DFT results

At the r²SCAN level, helium interstitial migration in titanium monosilicide in Pnma, orthorhombic (remark: not checked against measurements) shows a classical energy barrier to three-dimensional migration (no ZPE) of 1.01 eV and a 3D migration energy barrier Em with zero-point correction of 1.04 eV.